Calculated properties

1. amorphous In-Ga oxide (In:Ga = 1:5), O atom (bonded to 1 In and 2 Ga; 3.85 Å from the defect) at interstitial H (charge +1; as a hydroxyl; nearest metals Ga at 2.3 Å, Ga at 2.5 Å, In at 2.5 Å, Ga at 2.6 Å and Ga at 3.0 Å): LAK on r2SCAN geometries (remark: such values missed their lab check; a learned potential made the glass) oxygen-17 quadrupolar coupling C_Q 4.46 MHz
2. amorphous In-Ga oxide (In:Ga = 1:2), O atom (bonded to 2 In and 1 Ga; to 2 In and 2 Ga without the defect; 2.67 Å from the defect) at interstitial H (charge +1; as a hydroxyl; nearest metals Ga at 2.4 Å, In at 2.6 Å, In at 2.7 Å, In at 2.9 Å and Ga at 3.1 Å): LAK on r2SCAN geometries (remark: such values missed their lab check; a learned potential made the glass) oxygen-17 quadrupolar coupling C_Q 4.70 MHz
3. amorphous In-Ga oxide (In:Ga = 3:1), O atom (bonded to 2 In and 1 Ga at 1.80 to 2.30 Å), defect-free, quenched sample 5: r2SCAN with semicore states (remark: such values missed their lab check; a learned potential made the glass) oxygen-17 quadrupolar coupling C_Q 4.22 MHz
4. amorphous In-Ga-Zn-O (In:Ga:Zn = 2:1:3), O atom (bonded to 1 In, 1 Ga and 1 Zn at 1.79 to 2.13 Å), quenched structure 3, no defects: LAK on r2SCAN geometries (remark: such values missed their lab check; a learned potential made the glass) oxygen-17 quadrupolar coupling C_Q 4.34 MHz